DFT results

When a Zn atom (bonded to 4 O; 2.40 Å from the defect) at interstitial H (charge -1; as H on metal; nearest metals Zn at 1.7 Å, Zn at 1.8 Å, Zn at 1.9 Å, Zn at 2.4 Å and Ga at 3.1 Å) in non-crystalline In–Ga–Zn oxide with [In]:[Ga]:[Zn] = 1:3:6 is calculated with DFT (r2SCAN) (remark: not checked against measurements; a learned potential made the glass; usually not the lowest form at this charge; includes a lasting rearrangement of the glass; without the cell's charged background, about 0.2 eV higher per unit of positive charge; with the core hole its sign may differ), the initial-state Zn 1s binding-energy shift (relative to its element's mean in the defect-free film) is -0.15 eV and the initial-state Zn 1s binding-energy shift (relative to the same atom without the defect) is 0.04 eV.
We ran DFT (r2SCAN) on a Zn atom (bonded to 4 O; 3.58 Å from the defect) at an O vacancy holding two H (charge +2; as one H on metal and a hydroxyl; the missing O was bonded to 2 In and 2 Zn; nearest metals Zn at 1.9 Å, In at 2.4 Å, Zn at 2.7 Å, In at 2.7 Å and Zn at 3.1 Å) in a-In-Zn-O (cation ratio In:Zn = 1:2) (remark: not checked against measurements; a learned potential made the glass; without the cell's charged background, about 0.2 eV higher per unit of positive charge; with the core hole its sign may differ) and found that its initial-state Zn 1s binding-energy shift (relative to its element's mean in the defect-free film) is 0.10 eV and its initial-state Zn 1s binding-energy shift (relative to the same atom without the defect) is 0.11 eV.
When a Zn atom (bonded to 4 O; to 5 O without the defect; 2.79 Å from the defect) at interstitial H (charge +1; as a hydroxyl; nearest metals Zn at 2.4 Å, Zn at 2.4 Å, Zn at 2.5 Å, Zn at 2.6 Å and Zn at 2.8 Å) in a-Ga-Zn-O (cation ratio Ga:Zn = 1:5) is calculated with DFT (r2SCAN) (remark: not checked against measurements; a learned potential made the glass; includes a lasting rearrangement of the glass; without the cell's charged background, about 0.2 eV higher per unit of positive charge; with the core hole its sign may differ), the initial-state Zn 1s binding-energy shift (relative to its element's mean in the defect-free film) is -0.16 eV and the initial-state Zn 1s binding-energy shift (relative to the same atom without the defect) is -0.04 eV.
When a Zn atom (bonded to 4 O; 3.66 Å from the defect) at an O vacancy (charge 0; the missing O was bonded to 1 Ga and 2 Zn; nearest metals Ga at 1.5 Å, Zn at 1.5 Å, Zn at 1.9 Å, Ga at 3.0 Å and Zn at 3.3 Å) in a-Ga-Zn-O (cation ratio Ga:Zn = 1:2) is calculated with DFT (r2SCAN) (remark: not checked against measurements; a learned potential made the glass; with the core hole its sign may differ), the initial-state Zn 1s binding-energy shift (relative to its element's mean in the defect-free film) is -0.02 eV and the initial-state Zn 1s binding-energy shift (relative to the same atom without the defect) is -0.03 eV.